Computed values

In₃Ga₁₁ in Immm, #71 / r²SCAN / reflectivity for light of wavelength 450 nm: 89 % / reflectivity for light of wavelength 550 nm: 89 % / reflectivity for light of wavelength 633 nm: 88 % / reflectivity for light of wavelength 650 nm: 88 %